{"formula": "4H-SiC", "sg": "P63mc", "case": "interstitial C, 4H polytype, charge -1, Cs symmetry, local vibrational mode: the 3rd highest of 4, mostly of atoms other than the defect's C", "xc": "r2SCAN", "share of the mode's kinetic energy (on a C 1.43 Å from the defect's C)": 0.69, "share of the mode's kinetic energy (on a nearby Si, the higher in share of 2 such)": 0.10, "share of the mode's kinetic energy (on a nearby Si, the lower in share of 2 such)": 0.07, "share of the mode's kinetic energy (on the defect's C)": 0.07}
{"formula": "diamond cubic Si", "sg": "Fd-3m", "case": "Pt on Si's site next to interstitial O, charge +1, Cs symmetry, local vibrational mode: the 2nd highest of 2, mostly of atoms other than the defect's O", "xc": "r2SCAN", "share of the mode's kinetic energy (on a Si 1.62 Å from the defect's O)": 0.51, "share of the mode's kinetic energy (on a Si 1.61 Å from the defect's O)": 0.44}
{"formula": "alpha-quartz SiO2", "sg": "P3221", "case": "C on O's site next to Ga on Si's site, charge -1, C1 symmetry, local vibrational mode: the only one, mainly a stretch of Si-C, in a phonon gap", "xc": "r2SCAN", "share of the mode's kinetic energy (on the defect's C)": 0.43, "share of the mode's kinetic energy (on a nearby O, the higher in share of 2 such)": 0.17, "share of the mode's kinetic energy (on a Si 1.78 Å from the defect's C)": 0.14, "share of the mode's kinetic energy (on a nearby O, the lower in share of 2 such)": 0.07, "angle of the motion from the c axis (for the defect's C) [degrees]": 49}
{"formula": "beta-silicon nitride", "sg": "P63/m, No. 176", "case": "B-for-Si substitution, charge -1, Cs symmetry, local vibrational mode: the highest of 3, mostly of atoms other than the defect's B, in a phonon gap", "xc": "r2SCAN", "share of the mode's kinetic energy (on an N 1.62 Å from the defect's B)": 0.31, "share of the mode's kinetic energy (on an N 1.60 Å from the defect's B)": 0.26, "share of the mode's kinetic energy (on a nearby Si, the highest in share of 3 such)": 0.09, "share of the mode's kinetic energy (on a nearby Si, the 2nd highest in share of 3 such)": 0.06, "share of the mode's kinetic energy (on a nearby Si, the 3rd highest in share of 3 such)": 0.03}
{"formula": "monoclinic hafnia", "sg": "P21/c, No. 14", "case": "complex formed by a C-for-O substitution and a S-for-O substitution, charge +4, at a 3-fold site of O, C1 symmetry, local vibrational mode: the highest of 3, mainly a stretch of O-C", "xc": "r2SCAN", "share of the mode's kinetic energy (on the defect's C)": 0.61, "share of the mode's kinetic energy (on an O 1.30 Å from the defect's C)": 0.35, "share of the mode's kinetic energy (on an O 1.34 Å from the defect's C)": 0.03}